First-principles data

## amorphous Al2O3 bearing 7.2 fluorine atoms per square nanometer, surface O atom (bonded to 3 Al, and to Ga of the adsorbate; 2.0 Å below the adsorbate-free surface's top heavy atom) beside intact adsorbed GaEt3, surface concentration Γ = 0.90 nm⁻²
r2SCAN+rVV10 results
remark: one small patch, and a learned potential made the glass; the surface is metastable, as it has a lower form; a bond of the surface opens
length of the shortest oxygen–aluminum bond: 1.81 angstrom
distance from O to its farthest bonded Al neighbor: 1.93 angstrom
O–Ga(ads) bond length: 2.16 angstrom